{"formula": "Nb4CoRu5", "sg": "C2/m", "xc": "r²SCAN", "G [GPa]": 93.6, "modulus of elasticity [GPa]": 249, "ν": 0.33, "crystallographic density Dx [g/cc]": 10.2, "inverse volume compressibility [GPa]": 242, "universal anisotropy factor AU": 0.25}
{"formula": "C8H13CuN5O7", "sg": "P-1", "xc": "r2SCAN+rVV10", "hole eff. mass (5° from [1−10]) [m₀]": 17}
{"formula": "SrLaAu2", "sg": "Fm-3m, #225", "xc": "r²SCAN", "450 nm reflectance [%]": 21, "550 nm reflectance [%]": 54, "633 nm reflectance [%]": 68, "650 nm reflectance [%]": 67}
{"formula": "RbK2Te3", "sg": "Cmcm, #63", "xc": "r2SCAN+rVV10", "450 nm reflectance [%]": 15, "550 nm reflectance [%]": 26, "633 nm reflectance [%]": 38, "650 nm reflectance [%]": 38}